DFT results

r2SCAN+rVV10 run on TiO₂(100) [P4₂/mnm]/KBrO₃(112̄0) [R3m] finished: work of separation per unit area = 0.564 J m-2, minimum atom–atom distance between film and substrate = 2.16 Å, dipole-induced potential shift at the interface = 2.17 eV
r2SCAN+rVV10 run on ZnAl₂O₄(110) [Fd3̄m]/Bi₂Al₄O₉(100) [Pbam] finished: work of separation per unit area = 1.48 J m-2, minimum atom–atom distance between film and substrate = 1.85 Å, dipole-induced potential shift at the interface = 1.98 eV
r2SCAN+rVV10 run on Fm-3m KF(100) on F-43m BeSe(110) finished: work of separation per unit area = 0.165 J m-2, minimum atom–atom distance between film and substrate = 3.36 Å, dipole-induced potential shift at the interface = -0.196 eV
r2SCAN+rVV10 run on VRh₃(100) [Pm3̄m]/GaN(112̄0) [P6₃mc] (remark: this method failed a lab check: work of separation) finished: work of separation per unit area = 3.80 J m-2
r2SCAN+rVV10 run on KI(110) [Fm3̄m]/AgAlTe₂(110) [I4̄2d] finished: work of separation per unit area = 0.287 J m-2, minimum atom–atom distance between film and substrate = 2.67 Å, dipole-induced potential shift at the interface = -1.41 eV
r2SCAN+rVV10 run on Pt₃Te₄(0001) [R3̄m]/KH(100) [Fm3̄m] (remark: this method failed a lab check: work of separation) finished: work of separation per unit area = 0.273 J m-2
r2SCAN+rVV10 run on CaTiO₃(010) [Pnma]/ZnO(112̄0) [P6₃mc] finished: work of separation per unit area = 2.29 J m-2, minimum atom–atom distance between film and substrate = 1.94 Å, dipole-induced potential shift at the interface = 0.0879 eV
r2SCAN+rVV10 run on PtTe(0001) [R3̄m]/NaBr(110) [Fm3̄m] (remark: this method failed a lab check: work of separation) finished: work of separation per unit area = 0.241 J m-2
r2SCAN+rVV10 run on LiF(100) [Fm3̄m]/Ba₂SnO₄(001) [I4/mmm] finished: work of separation per unit area = 0.604 J m-2, minimum atom–atom distance between film and substrate = 1.95 Å, dipole-induced potential shift at the interface = 1.09 eV
r2SCAN+rVV10 run on MgSiAs₂(110) [I4̄2d]/Bi₂SiO₅(110) [Cmc2₁] finished: work of separation per unit area = 1.42 J m-2, minimum atom–atom distance between film and substrate = 1.71 Å, dipole-induced potential shift at the interface = 1.75 eV
r2SCAN+rVV10 run on Ti(0001) [P6₃/mmc]/NaBr(100) [Fm3̄m], coincidence cell 2 (remark: this method failed a lab check: work of separation) finished: work of separation per unit area = 0.581 J m-2
r2SCAN+rVV10 run on Ge₂ON₂(110) [Cmc2₁]/4H SiC(112̄0) finished: work of separation per unit area = 3.44 J m-2, minimum atom–atom distance between film and substrate = 1.79 Å, dipole-induced potential shift at the interface = -0.871 eV